r2SCAN with half a core hole run on amorphous InGaZnO4 of low density (5.53 g/cm³), O atom (neighbours Zn at 1.91 Å (which has 3 O), Ga at 1.93 Å (4 O), Zn at 2.12 Å (4 O), In at 2.26 Å (5 O); 2.48 Å from the defect) at an O vacancy (charge +2; the missing O was bonded to 2 In and 1 Zn; nearest metals In at 2.2 Å, In at 2.4 Å, Zn at 2.6 Å, Zn at 3.7 Å and Zn at 3.7 Å) (remark: such values missed their lab check; a learned potential made the glass) finished: change in oxygen K-edge X-ray absorption onset energy from that of the same atom without the defect = -0.57 eV, centre-of-gravity shift of the O K-edge absorption spectrum with respect to the same atom in the defect-free cell = -0.43 eV
LAK with a full core hole on r2SCAN geometries run on In-Zn-O in the amorphous phase (In:Zn at. ratio 2:1), O atom (of a hydroxyl; neighbours In at 2.22 Å (which has 6 O), In at 2.25 Å (6 O), In at 2.37 Å (6 O); H at 0.983 Å; 0.98 Å from the defect) at interstitial H (charge +1; as a hydroxyl; nearest metals In at 2.7 Å, In at 2.8 Å, Zn at 2.8 Å, In at 2.9 Å and In at 3.1 Å) (remark: such values missed their lab check; a learned potential made the glass) finished: change in oxygen K-edge X-ray absorption onset energy from that of the same atom without the defect = 1.85 eV, centre-of-gravity shift of the O K-edge absorption spectrum with respect to the same atom in the defect-free cell = 0.74 eV